Computed values

Ba2CaWO6 (barium calcium tungsten oxide) [I4/m, tetragonal], temperature: 300 | Boltzmann equation in PBEsol | directionally averaged lattice thermal conductivity κl at 300 K from the phonon BTE with PBEsol force constants 1.15 W/m-K
AlRhO3 (aluminum rhodium oxide) [P6_3/mmc, hexagonal], temperature: 300, grain: 20 | Boltzmann equation in PBEsol | directionally averaged lattice thermal conductivity κl at 300 K from the phonon BTE with PBEsol force constants 100.72 W/m-K | directionally averaged κL at 300 K for 20 nm grains from the PBEsol phonon BTE 19.14 W/m-K
ScTaO4 (scandium tantalum oxide) [C2/m, monoclinic], temperature: 300 | Boltzmann equation in PBEsol | directionally averaged lattice thermal conductivity κl at 300 K from the phonon BTE with PBEsol force constants 9.20 W/m-K
TiFeOsSi [P3m1], temperature: 300 | Boltzmann equation in PBEsol | directionally averaged lattice thermal conductivity κl at 300 K from the phonon BTE with PBEsol force constants 13.22 W/m-K
rock-salt PbTe [Fm-3m, cubic], temperature: 300 | Boltzmann equation in PBEsol | directionally averaged lattice thermal conductivity κl at 300 K from the phonon BTE with PBEsol force constants 2.43 W/m-K | lattice thermal conductivity along the least conductive direction at 300 K (BTE, PBEsol) 2.43 W/m-K | PBEsol-BTE phonon thermal conductivity anisotropy factor (maximum/minimum) at T = 300 K 1.00 | mean relative phonon linewidth at 300 K (BTE, PBEsol) 3.8 % | ratio of off-diagonal to total phonon thermal conductivity at 300 K in a PBEsol BTE calculation 4 %; vs lab value: thermal conductivity 2.4 W/(m K) (300 K, bulk, approximate)
CaZrO3 (calcium zirconium oxide) [R3c, rhombohedral], temperature: 300 | Boltzmann equation in PBEsol | directionally averaged lattice thermal conductivity κl at 300 K from the phonon BTE with PBEsol force constants 8.05 W/m-K | lattice thermal conductivity along the least conductive direction at 300 K (BTE, PBEsol) 7.82 W/m-K | PBEsol-BTE phonon thermal conductivity anisotropy factor (maximum/minimum) at T = 300 K 1.04 | mean relative phonon linewidth at 300 K (BTE, PBEsol) 2.0 % | ratio of off-diagonal to total phonon thermal conductivity at 300 K in a PBEsol BTE calculation 6 %; vs lab value: CaZrO3 (Pnma): thermal conductivity 4.6 W/(m K) (commercial dielectric ceramic grade)